Simulation summary

We ran r²SCAN+U on monoclinic Fe$_8$Ti$_3$O$_{16}$ in #9 and found that its computed bandgap energy is 1.0 eV. When Zn2HfGeO6 in P21/c is calculated with r2SCAN meta-GGA, the computed bandgap energy is 3.0 eV. When trigonal MgBeS$_2$ in #156 is calculated with r²SCANh, the computed bandgap energy is 4.0 eV. We ran r²SCAN+rVV10 on rhombohedral Mg$_3$(BO$_3$)N in #160 (no spin) and found that its computed bandgap energy is 3.3 eV. When FeNi4 in I4/m is calculated with r2SCAN meta-GGA, the computed bandgap energy is 0.0 eV. When Cu2O(SO4) in C2/m is calculated with r²SCAN+U, the computed bandgap energy is 2.0 eV. When rhombohedral Rb$_8$Ba$_6$Lu$_6$SnTe$_7$O$_{42}$ in #148 is calculated with HSE06 hybrid DFT, the computed bandgap energy is 3.2 eV. When monoclinic ZnAl$_2$SnO$_6$ in #8 (no spin) is calculated with r²SCAN+rVV10, the computed bandgap energy is 3.0 eV.